DFT results

At the DFT-HSE06 level, the (001) surface of LaAuZn2 in Cmcm (13.5 Å film) shows a calculated energy gap of 0.00 eV.